Simulation summary

tetragonal AgC₂Cs (space group #123) by HLE16 → electron effective mass m* 0.66 m_0
tetragonal Ag₂CaS₂ (space group #139) by WC → electron effective mass m* 0.14 m_0
monoclinic Ba₄S₈SiSn (space group #6) by r2SCAN+SOC → electron effective mass m* 0.77 m_0
YPSe4 (space group P-1) by TASK → electron effective mass m* 0.87 m_0
monoclinic ordered Rb₀.₇₅Li₀.₂₅I₂ (space group #8) by HSE06 (remark: doubtful) → electron effective mass m* 0.68 m_0
orthorhombic Cu₃S₂TaTe₂ (space group #35) by PBEsol → electron effective mass m* 0.93 m_0
rhombohedral IO₆Sr₂Tl (space group #146) by MS-PBEl → electron effective mass m* 1.06 m_0
Pb2Sn2Se3Te (space group Cm) by r²SCAN (remark: doubtful) → electron effective mass m* 0.31 m_0
Cu2GaAlTe4 (space group I-4) by HSE06 → electron effective mass m* 0.23 m_0
CdZn3O4 (space group R-3m) by HSE06 → electron effective mass m* 0.21 m_0
YSc6AlN8 (space group Cmmm) by BEEF-vdW (remark: doubtful: the gap is so narrow that the bands may be inverted) → electron effective mass m* 0.22 m_0
monoclinic Ba₂Ca₂GeS₈Si (space group #6) by PBEsol → electron effective mass m* 0.92 m_0